First-principles data

Ta$_5$WMo$_6$ (space group Immm), neutral tantalum-site vacancy (site 1 of 3), 24-atom cell, μ$_i$ = μ$_i$(pure element) by r²SCAN => formation energy 4.79 eV
TaMoCo$_4$ (space group C2/m), neutral cobalt-on-molybdenum antisite defect, 36-atom cell, μ$_i$ = μ$_i$(pure element) by PET-OMat-S (machine-learned potential) => formation energy 0.62 eV
Mg$_2$CdZn$_3$S$_6$ (space group Cm), neutral sulfur-site vacancy (next to 3 Mg and 1 Zn), 48-atom cell, μ$_i$ = μ$_i$(pure element) by GGA-PBEsol (remark: doubtful: it relaxed to a cell whose proportions differ from the given one's by over 8%) => formation energy 3.91 eV
Y$_2$ZrO$_5$ (space group C2/c), neutral oxygen-site vacancy (site 3 of 3), 32-atom cell, μ$_i$ = μ$_i$(pure element) by MACE-MPA-0 (machine-learned potential) => formation energy 6.36 eV
PtAuGa$_2$ (space group P$\bar{3}$m1), neutral hydrogen interstitial, 36-atom cell, μ$_i$ = μ$_i$(pure element) by HSE (remark: doubtful: it includes the strain energy of another functional's geometry) => formation energy 0.82 eV
NbPtCu (space group P$\bar{6}$m2), neutral niobium-site vacancy, 36-atom cell, μ$_i$ = μ$_i$(pure element) by optPBE-vdW (remark: doubtful: it includes the strain energy of another functional's geometry) => formation energy 2.84 eV
Sn$_2$Ge$_2$S$_3$Se$_5$ (space group P3m1), neutral sulfur-on-tin antisite defect (next to 3 S and 3 Se), 36-atom cell, μ$_i$ = μ$_i$(pure element) by optB88-vdW => formation energy 2.04 eV
Ag$_2$Cu$_7$Al$_3$ (space group Imm2), neutral aluminum-site vacancy (next to 2 Ag and 10 Cu), 36-atom cell, μ$_i$ = μ$_i$(pure element) by GGA-PBEsol => formation energy 1.93 eV
Sn$_5$TeSe$_5$ (space group P$\bar{1}$), neutral selenium-on-tin antisite defect (site 1 of 3), 33-atom cell, μ$_i$ = μ$_i$(pure element) by HSE (remark: doubtful: it includes the strain energy of another functional's geometry) => formation energy 1.23 eV
Cr$_6$AlP (space group Pm$\bar{3}$), neutral aluminum-site vacancy, 32-atom cell, μ$_i$ = μ$_i$(pure element) by MACE-MPA-0 (machine-learned potential) => formation energy 2.88 eV
LiZrNiIn (space group F$\bar{4}$3m), neutral indium-site vacancy, 32-atom cell, μ$_i$ = μ$_i$(pure element) by GGA-PBEsol => formation energy 4.35 eV
SrPd2Bi (space group R-3m), neutral Sr vacancy, 32-atom cell, from the pure elements by MACE-MPA-0 (machine-learned potential) => formation energy 2.96 eV
Zr$_2$PtPdCu$_2$In$_2$ (space group P$\bar{4}$m2), neutral indium-on-palladium antisite defect, 32-atom cell, μ$_i$ = μ$_i$(pure element) by r2SCAN+SOC (remark: doubtful: it includes the strain energy of another functional's geometry) => formation energy 1.96 eV
YScIn$_2$N$_4$ (space group I4/mmm), neutral yttrium-site vacancy, 32-atom cell, μ$_i$ = μ$_i$(pure element) by r²SCAN => formation energy 9.59 eV
LaPd$_2$O$_4$ (space group I4$_1$/a), neutral palladium-site vacancy, 28-atom cell, μ$_i$ = μ$_i$(pure element) by r²SCAN => formation energy 4.08 eV
PtPdNi$_2$Si$_2$ (space group P4mm), neutral nickel-on-platinum antisite defect, 24-atom cell, μ$_i$ = μ$_i$(pure element) by PET-OMat-S (machine-learned potential) => formation energy 0.74 eV